Relaxed structures from a DFT study of the ligand transfer F* + Zn(C2H5)2 → C2H5* + ZnF(C2H5), which hands C2H5 to a top Hf atom (originally bonded to 5 F and 1 O) on amorphous HfO2 with 6.7 F per nm²

They can include metastable forms and reference structures, such as a clean host or a free molecule. Learned potentials proposed many of the starting structures, and made any amorphous part.

A slab (C4F8H16Hf28O55Zn), relaxed in r2SCAN+rVV10 with the first 49 atoms held:
112
Lattice="11.0452 0 0 -0.3012 10.8186 0 0 0 30" pbc="T T F"
H 3.936 6.808 6
O 4.147 7.473 6.655
H 0.503 1.544 7.021
H 2.618 3.776 7.005
O 1.034 0.885 7.479
O 1.971 3.436 7.627
H 6.892 8.544 7.691
O 1.544 9.102 7.87
O 9.528 8.735 8.066
Hf 3.057 7.979 8.209
H 4.377 10.627 8.22
O 2.018 6.307 8.3
O 4.565 9.685 8.312
O 6.901 8.257 8.61
Hf -0.088 9.996 8.559
O 10.165 4.413 8.75
Hf 2.333 1.742 8.914
O 4.261 1.958 8.916
Hf 1.026 4.792 8.981
H 6.879 6.044 8.958
O 9.872 0.572 9.287
O 6.962 5.309 9.578
O 7.571 2.533 9.751
Hf 8.725 8.243 9.782
O 1.72 0.124 9.932
Hf 5.617 9.168 10.042
O 1.548 3.061 10.13
Hf 8.717 4.309 10.109
O 3.958 7.954 10.117
Hf 5.618 2.347 10.356
O 9.403 6.454 10.389
O 10.53 9.066 10.431
O 5.564 0.263 10.567
Hf 8.797 1.012 10.78
O 7.66 9.826 10.836
O 0.983 5.385 10.872
O 5.046 4.194 10.951
O 6.887 7.56 10.973
O 9.74 2.813 11.216
Hf 6.206 5.764 11.69
O 1.466 8.172 11.661
Hf 0.733 10.249 11.7
Hf -0.152 6.857 11.828
Hf 0.517 3.438 11.92
O 7.726 4.499 11.956
O 4.279 2.079 12.061
O 6.846 1.814 12.203
Hf 3.387 7.977 12.179
O 5.192 9.052 12.168
O 9.96 0.178 12.257
O 0.988 1.497 12.347
O 4.188 6.147 12.368
O 10.293 5.043 12.607
O 2.791 10.206 12.584
Hf 5.135 0.309 12.662
Hf 7.388 8.709 12.736
Hf 4.048 3.949 12.833
O 9.405 8.116 12.806
O 2.061 4.096 13.177
O 6.854 6.845 13.396
O 6.691 10.46 13.508
Hf 7.419 3.183 13.594
O 5.792 4.383 13.657
O 0.423 9.896 13.719
O 0.396 6.859 13.926
Hf 10.753 1.071 13.987
O -0.038 3.154 14.229
O 2.958 8.1 14.224
O 8.827 1.773 14.296
O 4.449 0.133 14.613
O 3.8 2.749 14.611
Hf 10.295 5.136 14.593
Hf 2.221 10.104 14.744
O 8.312 4.747 14.754
Hf 10.137 8.613 14.759
O 7.892 8.694 14.9
O 1.532 1.19 15.03
O 6.495 1.924 15.051
Hf 1.91 3.313 15.118
Hf 7.849 0.192 15.163
Hf 7.501 6.622 15.25
O 3.291 5.22 15.373
Hf 1.9 6.856 15.401
O 9.561 10.52 15.358
O 9.488 6.832 15.623
O 0.834 5.032 15.844
F 5.547 7.255 15.826
O 0.936 8.617 15.859
Hf 4.776 1.631 15.956
F 6.565 0.017 16.684
F 5.19 3.631 16.703
Hf 4.655 5.578 16.736
F 2.859 10.718 16.672
F 6.8 5.598 16.92
F 2.676 2.72 16.954
F 3.193 7.162 16.998
H 10.91 0.923 17.504
F 4.618 1.412 18.016
H 0.086 2.537 18.186
Zn 2.74 1.084 18.373
C 10.984 1.483 18.44
H 2.247 4.271 18.844
H 10.015 1.408 18.946
C 4.132 5.372 18.861
H 2.053 6.015 18.961
H 4.754 4.547 19.236
C 1.074 0.951 19.323
C 2.675 5.176 19.282
H 4.53 6.289 19.325
H 0.6 10.722 19.582
H 1.129 1.506 20.261
H 2.564 5.092 20.368
